First-principles data

Formula  Symmetry  Functional  Transverse wave speed cT in a polycrystalline solid [km/s]  Debye temperature (elastic) [K]
Lu3InC6N12  R3  HSE06  2.547  344.6